BEEF-vdW on rev-vdW-DF2 geometries run on clean Rh(111), ordered monolayer of the thiol C11H22S (R-SH → RS* + ½ H2, R = undec-10-enyl), 4.02 molecules per nm², 1 per cell (remark: this kind of calculation missed its lab check; such changes were mostly too negative) finished: change in work function on coating = -1.15 eV
r2SCAN+rVV10 on rev-vdW-DF2 geometries run on bare rutile SnO2(110), ordered monolayer of the phosphonic acid C11H25O3P (R-PO(OH)2 → RPO3H* + H*, R = undecyl, H* on a surface anion), 2.33 molecules per nm², 1 per cell (remark: this kind of calculation missed its lab check; sensitive to the slab's thickness; such changes were mostly too negative; protons moved, so the layer isn't quite the equation's product) finished: change in work function on coating (the step in the vacuum level, with no band bending) = -1.24 eV
BEEF-vdW on rev-vdW-DF2 geometries run on clean Ru(0001), ordered monolayer of the alcohol C10H5F17O (R-OH → RO* + ½ H2, R = 1H,1H,2H,2H-perfluorodecyl), 3.17 molecules per nm², 2 per cell (remark: this kind of calculation missed its lab check; such changes were mostly too negative) finished: change in work function on coating = 0.19 eV
r2SCAN+rVV10 on rev-vdW-DF2 geometries run on hydroxylated wurtzite ZnO(0001), with 5.6 bridging OH per nm², ordered monolayer of the aminosilane C16H37NSi (O-H* + R-SiMe2(NMe2) → O-SiMe2R* + HNMe2, R = dodecyl), 2.77 molecules per nm², 1 per cell (remark: this kind of calculation missed its lab check; the polar slab has an unscreened field; such changes were mostly too negative) finished: change in work function on coating (the step in the vacuum level, with no band bending) = 0.83 eV
r2SCAN+rVV10 on rev-vdW-DF2 geometries run on bare Ir(111), ordered monolayer of the phosphonic acid C6H2F5O3P (R-PO(OH)2 → RPO3H* + ½ H2, R = pentafluorophenyl), 2.62 molecules per nm², 1 per cell (remark: this kind of calculation missed its lab check; such changes were mostly too negative) finished: change in work function on coating = -0.69 eV
optB88-vdW on rev-vdW-DF2 geometries run on bare Ga2O3(010) in its β phase, ordered monolayer of the amine C12H27N (R-NH2 → RNH2*, R = dodecyl), 1.46 molecules per nm², 1 per cell (remark: this kind of calculation missed its lab check; such changes were mostly too negative) finished: change in work function on coating (the step in the vacuum level, with no band bending) = -0.93 eV
r2SCAN+rVV10 on rev-vdW-DF2 geometries run on hydroxylated monoclinic ZrO2(-111) surface carrying 4.5 bridging OH per nm², ordered monolayer of the aminosilane C8H21NSi (O-H* + R-SiMe2(NMe2) → O-SiMe2R* + HNMe2, R = butyl), 2.25 molecules per nm², 1 per cell (remark: this kind of calculation missed its lab check; such changes were mostly too negative; includes a rearrangement of the surface) finished: change in work function on coating (the step in the vacuum level, with no band bending) = 0.17 eV
r2SCAN+rVV10 on rev-vdW-DF2 geometries run on clean Al(111), ordered monolayer of the phosphonic acid C8H19O3P (R-PO(OH)2 → RPO3H* + ½ H2, R = octyl), 3.63 molecules per nm², 1 per cell (remark: this kind of calculation missed its lab check; such changes were mostly too negative; a thicker slab binds a little more weakly) finished: change in work function on coating = -1.81 eV
optB88-vdW on rev-vdW-DF2 geometries run on clean Ag(111), ordered monolayer of the alkyne C14H26 (R-C≡CH → RCC* + ½ H2, R = dodecyl), 4.63 molecules per nm², 1 per cell (remark: this kind of calculation missed its lab check; such changes were mostly too negative; noisy by about 0.05 eV) finished: change in work function on coating = -1.59 eV
BEEF-vdW on rev-vdW-DF2 geometries run on pristine TiN(100), ordered monolayer of the phosphonic acid C6H2F5O3P (R-PO(OH)2 → RPO3H* + ½ H2, R = pentafluorophenyl), 2.8 molecules per nm², 1 per cell (remark: this kind of calculation missed its lab check; such changes were mostly too negative) finished: change in work function on coating = 1.10 eV
r2SCAN+rVV10 on rev-vdW-DF2 geometries run on hydroxylated α-Al2O3(1-102), with 4.1 terminal OH and 4.1 bridging OH per nm², ordered monolayer of the silanetriol C6H8O3Si (O-H* + R-Si(OH)3 → O-Si(OH)2R* + H2O, R = phenyl), 4.11 molecules per nm², 2 per cell (remark: this kind of calculation missed its lab check; such changes were mostly too negative; the silanes aren't cross-linked; protons moved, so the layer isn't quite the equation's product) finished: change in work function on coating (the step in the vacuum level, with no band bending) = -0.13 eV
r2SCAN+rVV10 on rev-vdW-DF2 geometries run on diamond(111) surface whose top C atoms each carry one H, ordered monolayer of the alkene C6H12 (C-H* + R-CH=CH2 → C-CH2CH2R*, R = butyl), 3.65 molecules per nm², 1 per cell (remark: this kind of calculation missed its lab check; such changes were mostly too negative) finished: change in work function on coating (the step in the vacuum level, with no band bending) = -0.25 eV
rev-vdW-DF2 run on clean Pt(111), ordered monolayer of the carboxylic acid C7HF5O2 (R-COOH → RCOO* + ½ H2, R = pentafluorophenyl), 3.75 molecules per nm², 2 per cell (remark: this kind of calculation missed its lab check; such changes were mostly too negative) finished: change in work function on coating = -0.37 eV
r2SCAN+rVV10 on rev-vdW-DF2 geometries run on pristine MgO(100), ordered monolayer of the amine C18H39N (R-NH2 → RNH2*, R = octadecyl), 3.79 molecules per nm², 1 per cell (remark: this kind of calculation missed its lab check; such changes were mostly too negative) finished: change in work function on coating (the step in the vacuum level, with no band bending) = -1.30 eV
r2SCAN+rVV10 on rev-vdW-DF2 geometries run on bare rutile TiO2(110), ordered monolayer of the amine C6H7N (R-NH2 → RNH2*, R = phenyl), 2.61 molecules per nm², 1 per cell (remark: this kind of calculation missed its lab check; sensitive to the slab's thickness; such changes were mostly too negative) finished: change in work function on coating (the step in the vacuum level, with no band bending) = -1.45 eV
optB88-vdW on rev-vdW-DF2 geometries run on clean Pd(111), ordered monolayer of the phosphonic acid C4H11O3P (R-PO(OH)2 → RPO3H* + ½ H2, R = butyl), 3.81 molecules per nm², 1 per cell (remark: this kind of calculation missed its lab check; r2SCAN+rVV10's magnetism here may be an artefact; such changes were mostly too negative; noisy by about 0.05 eV) finished: change in work function on coating = -1.18 eV
optB88-vdW on rev-vdW-DF2 geometries run on pristine NiAl(110), ordered monolayer of the thiol C2H6S (R-SH → RS* + ½ H2, R = ethyl), 3.46 molecules per nm², 2 per cell (remark: this kind of calculation missed its lab check; such changes were mostly too negative; noisy by about 0.05 eV) finished: change in work function on coating = -1.53 eV
rev-vdW-DF2 run on clean Re(0001), ordered monolayer of the thiol C10H5F17S (R-SH → RS* + ½ H2, R = 1H,1H,2H,2H-perfluorodecyl), 3.05 molecules per nm², 1 per cell (remark: this kind of calculation missed its lab check; such changes were mostly too negative) finished: change in work function on coating = -0.25 eV
r2SCAN+rVV10 on rev-vdW-DF2 geometries run on pristine GaN(10-10), ordered monolayer of the thiol C6H5F9S (R-SH → RS* + H*, R = 1H,1H,2H,2H-perfluorohexyl, H* on a surface anion), 2.43 molecules per nm², 2 per cell (remark: this kind of calculation missed its lab check; such changes were mostly too negative) finished: change in work function on coating (the step in the vacuum level, with no band bending) = 0.00 eV
r2SCAN+rVV10 on rev-vdW-DF2 geometries run on clean Ta(110), ordered monolayer of the alcohol C18H38O (R-OH → RO* + ½ H2, R = octadecyl), 3.72 molecules per nm², 2 per cell (remark: this kind of calculation missed its lab check; such changes were mostly too negative) finished: change in work function on coating = -2.27 eV
optB88-vdW on rev-vdW-DF2 geometries run on hydroxylated monoclinic HfO2(001) surface carrying 7.6 bridging OH per nm², ordered monolayer of the aminosilane C10H17NSi (O-H* + R-SiMe2(NMe2) → O-SiMe2R* + HNMe2, R = phenyl), 2.53 molecules per nm², 2 per cell (remark: this kind of calculation missed its lab check; such changes were mostly too negative) finished: change in work function on coating (the step in the vacuum level, with no band bending) = -0.48 eV
rev-vdW-DF2 run on pristine AlN(10-10), ordered monolayer of the alcohol C8H18O (R-OH → RO* + H*, R = octyl, H* on a surface anion), 2.59 molecules per nm², 2 per cell (remark: this kind of calculation missed its lab check; such changes were mostly too negative) finished: change in work function on coating (the step in the vacuum level, with no band bending) = -0.36 eV
optB88-vdW on rev-vdW-DF2 geometries run on clean Au(111), ordered monolayer of the carboxylic acid C13H10O2 (R-COOH → RCOO* + ½ H2, R = biphenyl-4-yl), 4.58 molecules per nm², 2 per cell (remark: this kind of calculation missed its lab check; such changes were mostly too negative; noisy by about 0.05 eV; without the herringbone reconstruction) finished: change in work function on coating = -1.13 eV
rev-vdW-DF2 run on bare Cu(110), ordered monolayer of the phosphonic acid C10H6F17O3P (R-PO(OH)2 → RPO3H* + ½ H2, R = 1H,1H,2H,2H-perfluorodecyl), 3.19 molecules per nm², 2 per cell (remark: this kind of calculation missed its lab check; such changes were mostly too negative; a thicker slab binds a little more weakly) finished: change in work function on coating = 0.22 eV
BEEF-vdW on rev-vdW-DF2 geometries run on adsorbate-free rutile-type GeO2(110), ordered monolayer of the amine C10H6F17N (R-NH2 → RNH2*, R = 1H,1H,2H,2H-perfluorodecyl), 2.24 molecules per nm², 2 per cell (remark: this kind of calculation missed its lab check; sensitive to the slab's thickness; such changes were mostly too negative) finished: change in work function on coating (the step in the vacuum level, with no band bending) = -1.55 eV
BEEF-vdW on rev-vdW-DF2 geometries run on H-passivated Si(111) surface with one H per top-layer Si, ordered monolayer of the alkene C9H10 (Si-H* + R-CH=CH2 → Si-CH2CH2R*, R = benzyl), 3.91 molecules per nm², 2 per cell (remark: this kind of calculation missed its lab check; such changes were mostly too negative) finished: change in work function on coating (the step in the vacuum level, with no band bending) = -0.63 eV
optB88-vdW on rev-vdW-DF2 geometries run on bare CoSi2(111), ending in a Si-Co-Si trilayer, ordered monolayer of the carboxylic acid C9H18O2 (R-COOH → RCOO* + ½ H2, R = octyl), 3.28 molecules per nm², 2 per cell (remark: this kind of calculation missed its lab check; such changes were mostly too negative; noisy by about 0.05 eV) finished: change in work function on coating = -2.18 eV
rev-vdW-DF2 run on clean Co(0001), ordered monolayer of the phosphonic acid C10H6F17O3P (R-PO(OH)2 → RPO3* + H2, R = 1H,1H,2H,2H-perfluorodecyl), 3.17 molecules per nm², 1 per cell (remark: this kind of calculation missed its lab check; such changes were mostly too negative) finished: change in work function on coating = -0.07 eV
optB88-vdW on rev-vdW-DF2 geometries run on theta-TaN(0001) terminated by Ta, ordered monolayer of the phosphonic acid C6H7O3P (R-PO(OH)2 → RPO3H* + ½ H2, R = phenyl), 3.36 molecules per nm², 1 per cell (remark: this kind of calculation missed its lab check; such changes were mostly too negative; noisy by about 0.05 eV; a packing that reacted further is lower, so the layer may not last) finished: change in work function on coating = -3.12 eV
r2SCAN+rVV10 on rev-vdW-DF2 geometries run on 4H-SiC(0001), with one OH on each top Si atom, ordered monolayer of the silanetriol C2H8O3Si (O-H* + R-Si(OH)3 → O-Si(OH)2R* + H2O, R = ethyl), 4.07 molecules per nm², 1 per cell (remark: this kind of calculation missed its lab check; on the hexagonally stacked one of this polytype's two terraces; such changes were mostly too negative; the silanes aren't cross-linked; the uncoated slab has two close forms, which differ in work function) finished: change in work function on coating (the step in the vacuum level, with no band bending) = -0.07 eV
optB88-vdW on rev-vdW-DF2 geometries run on bare ZrN(100), ordered monolayer of the phosphonic acid C4H11O3P (R-PO(OH)2 → RPO3H* + ½ H2, R = butyl), 3.82 molecules per nm², 2 per cell (remark: this kind of calculation missed its lab check; such changes were mostly too negative; noisy by about 0.05 eV) finished: change in work function on coating = 0.23 eV
rev-vdW-DF2 run on bare monoclinic WO3(001), ordered monolayer of the carboxylic acid C8H8O2 (R-COOH → RCOO* + H*, R = benzyl, H* on a surface anion), 1.84 molecules per nm², 1 per cell (remark: this kind of calculation missed its lab check; such changes were mostly too negative; protons moved, so the layer isn't quite the equation's product) finished: change in work function on coating (the step in the vacuum level, with no band bending) = -1.28 eV